DFT results

crystal & space group & case & lab value & method & result \\
\hline
NaNbO3 & R3m & - & NaNbO3 (Pbcm): band gap 3.48 eV & HSE06 & calculated band-gap energy 3.7 eV \\
SrPd9P5 & P63/mmc & - & - & r²SCAN & minimum optical vibrational frequency 14 1/cm; highest zone-centre vibrational wavenumber excluding the longitudinal-optical (LO) shift 430 1/cm; in-phase vibration frequency of Sr and its periodic replicas 43 1/cm \\
SrGeAs$_{2}$ & I$\bar{4}$2d & - & - & r2SCAN+rVV10 & volume 26 A^3/atom \\
Mg2Pd5Hg2Zn & P4/mmm & - & - & r²SCAN & ΔE$_{f}$ -0.5 eV/atom \\
KCa$_{4}$(BO$_{3}$)$_{3}$ & Amm2 & - & - & HSE06 & calculated band-gap energy 6.3 eV \\
Na2ZnGeS4 & I-4 & - & - & r²SCAN & ΔE$_{f}$ -1.0 eV/atom \\
Li6Ca5In4Br20 & P-3 & - & - & r2SCAN+rVV10 & ΔE$_{f}$ -1.7 eV/atom \\
Hf$_{2}$Si (dihafnium silicide) & I4/mcm & compare: elements & formation enthalpy -190 kJ/mol (298 K) & RPBE & volume V from the Hammer–Hansen–Nørskov functional (RPBE) 19.15 A^3/atom; RPBE enthalpy of formation ΔH$_{f}$ at 0 K -0.717 eV/atom \\
LiMnO$_{2}$ (lithium manganese dioxide) & I4$_{1}$/amd & - & LiMnO2 (orthorhombic, Pmmn): density 4.2 g/cm³ & r2SCAN+U & mass density 4.38 g/cm^3; signed distance to the hull of all other phases (positive above) 27 meV/atom; density of states at the Fermi level 0.14 per eV per atom \\
Au$_{2}$O(SeO$_{3}$)$_{2}$ & Pba2 & - & - & at 0 K, r2SCAN+rVV10 & maximum r$_{ij}$^S 1.57 pm/V; maximum clamped electro-optic figure of merit n³r 15.3 pm/V; n³r^S/ε in the optimum orientation (ε ∥ applied field) 2.86 pm/V \\
yttrium thorium iridium bromide Y$_{3}$ThIrBr$_{5}$ & Cm & - & - & r2SCAN+rVV10 & largest principal plasma frequency 2.28 eV; ω$_{p}$,max/ω$_{p}$,mid 4.1 \\
intermetallic AcNiSn$_{3}$ & Cmmm & - & - & r2SCAN, for the best-conducting or the mean polarisation & lowest plasmon resonance energy (max-conductivity or avg. polarization) 12.67 eV \\